Simulation summary

rev-vdW-DF2 run on interstitial H in the Mo(111) subsurface, 1.9 H atoms/nm², most stable site 2.15 to 4.3 Å deep finished: H height above the topmost atoms of the clean surface = -4.70 Å, minimum H–Mo interatomic distance = 1.84 Å, H Bader charge = -0.49 e
r2SCAN meta-GGA run on quartz (silicon dioxide) in P3221, No. 154, silver on the silicon site, net spin 0 μB at charge -1 and 1 μB at charge -2 (remark: a lower electronic state was found; such barriers missed their lab check, and real ones can be far lower) finished: classical barrier to electron trapping by the defect in charge state -1, from configuration-coordinate curves = 1.13 eV, Marcus barrier height for electron trapping at the defect with charge -1 = 0.56 eV, ΔEb for h⁺ capture (Marcus), initial charge state -2 = 1.53 eV
DD-PBE0 on HSE06 geometries run on alpha-aluminum oxide, chromium on the aluminum site, charge -1, spin 2, about C1 symmetry, nucleus: Al with 6 O at 1.86 to 1.99 Å, 3.46 Å from the atom with the most spin finished: aluminum-27 nuclear quadrupole coupling eQV_zz/h = -4.21 MHz, Voronoi atomic spin population ρ = 0.003 electrons
LAK on r2SCAN geometries run on GaP (F-43m) with Se on 1.56% of the P sites (3.9×10²⁰ cm⁻³), periodic array of neutral dopants, at the undoped r2SCAN lattice, no spin-orbit coupling (remark: not checked against measurements) finished: free-electron density normalized to the dopant density (n/N_dop) = 1
PBEsol on HSE06 geometries run on wurtzite ZnO in P63mc, Ag on Zn's site next to N on O's site, charge 0, spin 1, about C1 symmetry, nucleus: O with 3 Zn at 1.95 to 1.96 Å and 1 Ag at 2.15 Å, 3.57 Å from the atom with the most spin (remark: the ground state is unsure) finished: isotropic hyperfine interaction with the oxygen-17 nucleus = -8.45 MHz, anisotropic part b of the ¹⁷O hyperfine interaction (A∥ = a_iso + 2b) = -8.24 MHz, electric quadrupole interaction constant eQV_zz/h of O-17 = -0.86 MHz, Voronoi atomic spin population ρ = 0.134 electrons
transition-state theory on ωB97M-V//r2SCAN+rVV10 run on bare monoclinic WO3(001), reaction MeOH → OMe* + H* (dissociative adsorption), 1.08 nm² cell (remark: r2SCAN+rVV10 missed its lab check on barriers; the saddle may be that of another motion) finished: log10(rate/s⁻¹) per free site from the gas at 1 Torr, 300 °C = 0.9, log10(rate/s⁻¹) per free site from the gas at 1 Torr, 400 °C = 0.9, log k (base 10, s⁻¹) referenced to the adsorbed state, T = 100 °C = -3.8, log k (base 10, s⁻¹) referenced to the adsorbed state, T = 200 °C = -0.3, log k (base 10, s⁻¹) referenced to the adsorbed state, T = 300 °C = 2.0, log k (base 10, s⁻¹) referenced to the adsorbed state, T = 400 °C = 3.6
r2SCAN meta-GGA run on amorphous 10:1:1 indium-gallium-zinc oxide, Zn atom (bonded to 4 O at 1.94 to 2.09 Å), defect-free, quenched sample 7 (remark: such values missed their lab check; a learned potential made the glass) finished: nuclear quadrupole coupling constant C_Q of ⁶⁷Zn = -18.5 MHz, quadrupolar asymmetry = 0.86
ωB97X-D3(BJ) run on gaseous Ti(NCO)(NMe2)3, name: tris(dimethylamido)(isocyanato)titanium finished: Hirshfeld charge of the titanium atom = 0.53 e, Hirshfeld charge of the isocyanato ligand = -0.36 e, Hirshfeld charge per dimethylamido ligand = -0.06 e
ωB97X-D3(BJ) run on insertion reaction NbCl5 + SiHCl → Nb(SiHCl2)Cl4 in the gas phase (remark: an atom bridges the metal and another atom in the product) finished: separation in the product of the niobium and chlorine atoms whose bond was cleaved = 4.06 Å, Mayer bond order (MBO) of the cleaved Nb–Cl bond in the product = 0.03, newly formed Nb–Si bond distance in the product = 2.55 Å, Nb-Si Mayer BO (bond formed, product) = 0.91, newly formed Si–Cl bond distance in the product = 2.04 Å, Si-Cl Mayer BO (bond formed, product) = 1.20
ωB97M-V/SMD//B3LYP-D4 run on the first intermediate in the aqueous cleavage of the Si-N bond of Si(NH2)(OH)2-NHSiH3 (a cluster model of silicon nitride) by HF with H3PO4, 3 further explicit waters, etchant at 1 mol/L, its parts already together, associative path; at this point: adduct finished: WBI of the Si–N bond to the leaving group = 0.79, charge of the central Si in Knizia's intrinsic atomic orbital scheme = 1.80 e, IAO partial charge of the leaving nitrogen atom = -1.18 e
r2SCAN meta-GGA run on platinum dialuminide in Fm-3m, No. 225, fluorite-type structure, in uniaxial strain normal to (111), lateral lattice held finished: stored elastic energy at 18% elongation = 263.9 meV/atom, stored elastic energy at 21% elongation = 336.3 meV/atom, stored elastic energy at 24% elongation = 408.3 meV/atom
DFT (PBEsol) run on titanium mononitride in Fm-3m, No. 225, (7 11 9)-oriented surface, unreconstructed, vicinal to Ti-ended (111), second lowest-energy edge termination in PBEsol at midway chemical potentials, whose least coordinated atom is Ti with 2 neighbours, stoichiometric (remark: not checked against measurements) finished: workfunction = 4.14 eV